{"formula": "Te (tellurium)", "sg": "R-3m", "xc": "r²SCAN+rVV10 shifted to the HSE06 gap", "calculated E_onset − Eg [eV]": 0.31, "photon energy at which the direct absorption coefficient reaches 10 μm⁻¹ [eV]": 0.98, "α at 589 nm (direct transitions only) [per μm]": 120, "limiting efficiency of a 0.5-micrometre-thick solar cell based on the direct absorption spectrum [%]": 11.3}
{"formula": "AgTi2(AsO4)3", "sg": "R-3c", "xc": "r2SCAN", "me* (∥ ab) [m_e]": 6.0, "me*[001] [m_e]": 3.5}
{"formula": "Ce3PrNd2N6", "sg": "C2/m", "xc": "r2SCAN", "Nd 5d orbital occupancy per atom": 1.6, "DOS-weighted average of E − EF over occupied Nd 5d states [eV]": -2.61, "N 2p orbital occupancy per atom": 4.0, "DOS-weighted average of E − EF over occupied N 2p states [eV]": -2.74}
{"formula": "Li3Tc2O6", "sg": "C2/m", "xc": "r2SCAN", "energy separation to the next valence band of the same spin [eV]": 0.02}
{"formula": "NaLi2IrCl8", "sg": "P-1", "xc": "r²SCAN+rVV10 shifted to the HSE06 gap", "n∞": 3.34, "ε∞": 11.2, "n(589 nm)": 1.59, "optical anisotropy Δn in the long-wavelength limit": 1.045, "optical birefringence at 589 nm": 0.867, "photon energy at which the direct absorption coefficient reaches 1 μm⁻¹ [eV]": 0.61}
{"formula": "LaPtAuIn", "sg": "F-43m", "xc": "r2SCAN", "N(EF) including spin-orbit coupling [per eV per atom]": 0.55}
{"formula": "Cs2PaOBr5", "sg": "I4mm", "xc": "r²SCAN+rVV10", "average QTAIM atomic volume of Cs [Å³]": 39.5, "average QTAIM atomic volume of Pa [Å³]": 18.7, "average QTAIM atomic volume of O [Å³]": 23.4, "average QTAIM atomic volume of Br [Å³]": 39.5}
{"formula": "YAcO2Se", "sg": "P4mm", "xc": "r²SCAN shifted to the HSE06 gap", "photon energy at which the direct absorption coefficient reaches 1 μm⁻¹ [eV]": 4.19, "calculated E_onset − Eg [eV]": 0.16, "photon energy at which the direct absorption coefficient reaches 10 μm⁻¹ [eV]": 4.68, "α at 589 nm (direct transitions only) [per μm]": 0.00, "limiting efficiency of a 0.5-micrometre-thick solar cell based on the direct absorption spectrum [%]": 0.0}
{"formula": "Ag5PSe6", "sg": "C2/m", "xc": "r2SCAN", "N(EF) [per eV per atom]": 0.44}
{"formula": "CaZnNiF6", "sg": "P42nm", "xc": "r²SCAN+U", "⟨μ_spin(Ni)⟩ including induced moments [μB]": 2}
{"formula": "Y3PdAl3Si2", "sg": "P-62m", "xc": "r2SCAN", "N(EF) [per eV per atom]": 0.37}
{"formula": "BaMgGa3", "sg": "I-4m2", "xc": "r2SCAN", "average interband dielectric loss factor ε″ over the 800–2500 nm band": 27}